Simulation summary

crystal; space group; case; method; remark; result; measured
NbPt8; I4/mmm, tetragonal; -; r²SCAN; -; "unit-cell parameter a 8.404 angstrom; lattice parameter c 3.931 angstrom; D_calc 19.78 g/cm3; mean nearest-neighbor separation 2.751 angstrom; shortest interatomic distance 2.730 angstrom"; -
A15 Mo3Pt; Pm-3n, cubic; nickel atom occupying a molybdenum lattice site, on 1 of 24 sublattice sites; r²SCAN; -; "unit-cell parameter a 4.972 angstrom; mean distance between the dopant and its 14 nearest neighbours 2.854 angstrom; relative change in volume per atom -0.757 %"; -
Ba2O6SnTi; Fm-3m, cubic; -; r²SCAN; -; "unit-cell parameter a 8.132 angstrom; D_calc 6.635 g/cm3; mean nearest-neighbor separation 2.173 angstrom; average distance between Ba and its 12 nearest neighbours 2.876 angstrom"; -
Co8NbTi3; Cm, monoclinic; tantalum atom occupying a titanium lattice site (next to 12 Co and 4 Ti), on 1 of 9 sublattice sites; r²SCAN; -; "unit-cell parameter a 8.093 angstrom; lattice parameter b 4.673 angstrom; lattice parameter c 8.094 angstrom; mean distance between the dopant and its 16 nearest neighbours 2.773 angstrom; relative change in volume per atom 0.286 %"; -
Mo3ReS6Se2; Pmm2, orthorhombic; -; r2SCAN+D3(BJ); -; "unit-cell parameter a 3.214 angstrom; lattice parameter b 12.46 angstrom; lattice parameter c 5.563 angstrom"; -
Ag4Al3Ca2Mg; P-4m2, tetragonal; gallium atom occupying a magnesium lattice site, on 1 of 4 sublattice sites; r²SCAN; -; "unit-cell parameter a 4.384 angstrom; lattice parameter c 11.02 angstrom; mean distance between the dopant and its 4 nearest neighbours 2.622 angstrom; relative change in volume per atom -0.856 %"; -
3R-molybdenum disulphide; R3m, rhombohedral; -; r2SCAN+rVV10; -; "unit-cell parameter a 3.177 angstrom; lattice parameter c 18.54 angstrom; D_calc 4.922 g/cm3; mean nearest-neighbor separation 2.404 angstrom; average distance between S and its 3 nearest neighbours 2.404 angstrom"; a = 3.16, c = 18.45 Å (molybdenite-3R), density = 5.0098 g/cm³ (3R, single crystal)
MoN3W2; P-6m2, hexagonal; -; GGA-PBEsol; -; "unit-cell parameter a 2.849 angstrom; lattice parameter c 8.591 angstrom"; -
AgCu2In8Ni; C222, orthorhombic; cobalt atom occupying a copper lattice site (next to 8 In and 2 Ni), on 1 of 6 sublattice sites; r²SCAN; -; "unit-cell parameter a 5.331 angstrom; lattice parameter b 9.393 angstrom; lattice parameter c 9.480 angstrom; mean distance between the dopant and its 10 nearest neighbours 2.715 angstrom; relative change in volume per atom -0.598 %"; -
CsCl-type iron monosilicide; -; germanium atom occupying an iron lattice site, on 1 of 16 sublattice sites; r²SCAN; -; "unit-cell parameter a 2.754 angstrom; mean distance between the dopant and its 8 nearest neighbours 2.484 angstrom; relative change in volume per atom 2.943 %"; -
Sc3In2AlN6; P2/m; -; r²SCAN; -; "unit-cell parameter a 5.515 angstrom; lattice parameter b 3.160 angstrom; lattice parameter c 7.784 angstrom; β (conventional cell) 90.32 deg"; -
Co7Pd; P-6m2, hexagonal; -; r²SCAN; -; "unit-cell parameter a 5.062 angstrom; lattice parameter c 4.070 angstrom"; -
Co3Mo; Pmmn, orthorhombic; -; r²SCAN; -; "unit-cell parameter a 4.085 angstrom; lattice parameter b 5.069 angstrom; lattice parameter c 4.399 angstrom; D_calc 9.944 g/cm3; mean nearest-neighbor separation 2.486 angstrom; shortest interatomic distance 2.475 angstrom"; -
GaSb3Se6; Cmc21, orthorhombic; -; rVV10; -; "unit-cell parameter a 11.36 angstrom; lattice parameter b 14.07 angstrom; lattice parameter c 7.028 angstrom"; -
cobalt aluminide; P3m1, trigonal; -; GGA-PBEsol; -; "unit-cell parameter a 2.658 angstrom; lattice parameter c 16.36 angstrom"; -
Rh3Ru11; P3m1, trigonal; gold atom occupying a ruthenium lattice site (site 5 of 11), x_Au = 9.09%; r²SCAN; -; "unit-cell parameter a 2.715 angstrom; lattice parameter c 30.35 angstrom; mean distance between the dopant and its 12 nearest neighbours 2.802 angstrom; relative change in volume per atom 2.165 %"; -
B4Ir3Zr; P63/m, hexagonal; oxygen atom occupying a boron lattice site (6-fold site), on 1 of 16 sublattice sites; r²SCAN; -; "unit-cell parameter a 7.576 angstrom; lattice parameter c 3.577 angstrom; mean distance between the dopant and its 6 nearest neighbours 2.249 angstrom; relative change in volume per atom 1.030 %"; -
zincblende indium nitride; -; chromium atom occupying an indium lattice site, on 1 of 16 sublattice sites; r²SCAN; -; "unit-cell parameter a 4.970 angstrom; mean distance between the dopant and its 4 nearest neighbours 1.899 angstrom; relative change in volume per atom -1.748 %"; -
Ag5Al4Cu; Pm, monoclinic; gold atom occupying a silver lattice site (site 4 of 5), on 1 of 20 sublattice sites; r²SCAN; -; "unit-cell parameter a 2.868 angstrom; lattice parameter b 4.518 angstrom; lattice parameter c 12.30 angstrom; mean distance between the dopant and its 12 nearest neighbours 2.850 angstrom; relative change in volume per atom -0.070 %"; -
NiPdSb; F-43m, cubic; silicon atom occupying an antimony lattice site, on 1 of 8 sublattice sites; r²SCAN; -; "unit-cell parameter a 5.857 angstrom; mean distance between the dopant and its 4 nearest neighbours 2.405 angstrom; relative change in volume per atom -2.011 %"; -
Sb2Se2Te; R-3m, rhombohedral; mercury atom occupying an antimony lattice site, on 1 of 14 sublattice sites; r2SCAN+D3(BJ); -; "unit-cell parameter a 4.107 angstrom; lattice parameter c 29.80 angstrom; mean distance between the dopant and its 6 nearest neighbours 3.283 angstrom; relative change in volume per atom -0.109 %"; -
Ba5Se4Te; Immm, orthorhombic; -; HSE; -; "unit-cell parameter a 4.741 angstrom; lattice parameter b 6.736 angstrom; lattice parameter c 23.76 angstrom; D_calc 4.945 g/cm3; mean nearest-neighbor separation 3.319 angstrom; shortest interatomic distance 3.294 angstrom"; -
BrCl5Cs2Ru; I4mm, tetragonal; -; r²SCAN; -; "unit-cell parameter a 7.362 angstrom; lattice parameter c 10.28 angstrom"; -
AuGaSc; P-62m, hexagonal; zinc atom occupying a gallium lattice site, x_Zn = 16.7%; r²SCAN; -; "unit-cell parameter a 7.318 angstrom; lattice parameter c 3.515 angstrom; mean distance between the dopant and its 4 nearest neighbours 2.690 angstrom; relative change in volume per atom -0.378 %"; -
niobium monosulfide; P3m1, trigonal; boron atom occupying a sulfur lattice site, on 1 of 18 sublattice sites; r²SCAN; -; "unit-cell parameter a 3.296 angstrom; lattice parameter c 3.288 angstrom; mean distance between the dopant and its 6 nearest neighbours 2.422 angstrom; relative change in volume per atom -1.028 %"; -
AsGaInSb; I212121, orthorhombic; germanium atom occupying an arsenic lattice site, x_Ge = 12.5%; GGA-PBEsol; -; "unit-cell parameter a 6.085 angstrom; lattice parameter b 6.087 angstrom; lattice parameter c 12.21 angstrom; mean distance between the dopant and its 4 nearest neighbours 2.536 angstrom; relative change in volume per atom 0.009 %"; -
TaSn3S4Se4; Pm; As substituting for Se (site 1 of 3), 1 in 8; r2SCAN+D3(BJ); -; "unit-cell parameter a 6.070 angstrom; lattice parameter b 7.516 angstrom; lattice parameter c 6.467 angstrom; mean distance between the dopant and its 3 nearest neighbours 2.647 angstrom; relative change in volume per atom 0.203 %"; -
Mg2Ga2Al3; C2/m; -; r²SCAN; -; "unit-cell parameter a 9.511 angstrom; lattice parameter b 4.019 angstrom; lattice parameter c 6.678 angstrom; D_calc 3.512 g/cm3; mean nearest-neighbor separation 2.625 angstrom; β (conventional cell) 94.74 deg"; -
GeNiPt; P4/nmm, tetragonal; -; r²SCAN; -; "unit-cell parameter a 3.644 angstrom; lattice parameter c 6.140 angstrom; D_calc 13.30 g/cm3; mean nearest-neighbor separation 2.391 angstrom; average distance between Ni and its 12 nearest neighbours 2.598 angstrom"; -
Y3CuZnAg; I4/mmm; -; r²SCAN; doubtful: the k-mesh, or the interpolation on it, may be too coarse; "unit-cell parameter a 5.019 angstrom; lattice parameter c 21.38 angstrom"; -
Al12Mo; Im-3, cubic; tungsten atom occupying a molybdenum lattice site, on 1 of 4 sublattice sites; r²SCAN; -; "unit-cell parameter a 7.536 angstrom; mean distance between the dopant and its 12 nearest neighbours 2.711 angstrom; relative change in volume per atom 0.043 %"; -
T′-La2CuO4; I4/mmm; P substituting for O (4-fold site), 1 in 20; r²SCAN; -; "unit-cell parameter a 4.019 angstrom; lattice parameter c 12.91 angstrom; mean distance between the dopant and its 4 nearest neighbours 2.232 angstrom; relative change in volume per atom 3.698 %"; -